| Compound | Symmetry | Method | K_0 [GPa] |
|---|---|---|---|
| Cd4Hg2TeSSe4 | Cm | DFT-PBEsol | 50 |
| AlSiS3 | C2/m | HSE06+D3(BJ) | 32 |
| KHBr2 | R-3m | DFT-HSE06 | 9 |
| Cd6SeTe5 | P-4m2 | Stillinger-Weber (force field) | 44 |